First-principles data

Formula  Symmetry  Method  Formation energy [eV/atom]
Cr2ZnC  P63/mmc  r²SCAN  0.03
AlAuGa  P4<sub>2</sub>/mmc  r²SCAN  -0.34
Fe<sub>5</sub>Hf<sub>4</sub>Ta  P4/mmm  r²SCAN  -0.12
Au<sub>3</sub>Ca<sub>3</sub>Ga<sub>8</sub>  C2/m  r²SCAN  -0.54